a free-standing (001) film of 4 cation layers cut from monoclinic (P21/c) ZrO2, with 2 × (O replaced by 2 F) on each face per 27 Å² cell by one-shot HSE06 on r2SCAN+rVV10 orbitals and geometries (remark: not checked against measurements; the k-mesh can miss a band edge) -> χ (bulk CBM, two-surface average) 4.76 eV
m-Hf$_{0.5}$Zr$_{0.5}$O$_2$ (011) slab in vacuum (P21/c, 4 cation layers), clean surfaces, Hf and Zr occupying alternate lattice planes by HSE06 on r2SCAN+rVV10 geometries (remark: not checked against measurements; the k-mesh can miss a band edge) -> χ (bulk CBM, two-surface average) 1.66 eV
m-HfO$_2$ (100) slab in vacuum (P21/c, 6 cation layers), before adsorption by HSE06 on r2SCAN+rVV10 geometries (remark: not checked against measurements; the k-mesh can miss a band edge) -> χ (bulk CBM, two-surface average) 3.02 eV